Calculated properties

CuHfSb2(211) surface (#122) was studied in r2SCAN+rVV10 (remark: perhaps lowered by a distortion), where its surface energy equals 0.17 J/m². Na7O6P(210) surface (#198) was studied in PBEsol (remark: perhaps lowered by a distortion), where its surface energy equals 0.57 J/m². Within r2SCAN, CoMo3Ti4(01-12) surface (#166) is found to have a surface energy of 2.38 J/m². Within r2SCAN, B2FeIr5Y2(111) surface (#127) is found to have a surface energy of 2.09 J/m². Within r2SCAN, the (150) surface of Ti3GeN (Cmcm) is found to have a surface energy of 2.10 J/m². Within r2SCAN, LaNi2Zn3(11-21) surface (#191) (non-spin-polarized) is found to have a surface energy of 1.34 J/m². S3SbTl3(11-23) surface (#160) was studied in r2SCAN+rVV10, where its surface energy equals 0.30 J/m². The (1-11) surface of Ge12Si12O47Te (P1) was studied in r2SCAN, where its surface energy equals 1.05 J/m². The (101) surface of Hf3N4 (C2/m) was studied in r2SCAN, where its surface energy equals 1.44 J/m². The (110) surface of Cu2MoO4 (Fddd) was studied in r2SCAN, where its surface energy equals 0.30 J/m². Within r2SCAN+rVV10, N2NaTa(120) surface (#33) is found to have a surface energy of 1.78 J/m². NiRh2Ti(110) surface (#63) was studied in r2SCAN, where its surface energy equals 2.36 J/m².